| Formula | Symmetry | System | Theory | Near-Fermi-level density of states (DOS, window half-width ≈ 0.2 eV) [states/eV per atom] |
|---|---|---|---|---|
| LaPd2GaGe | P4/nmm | (100) surface, 8.6 Å film | HSE | 0.450 |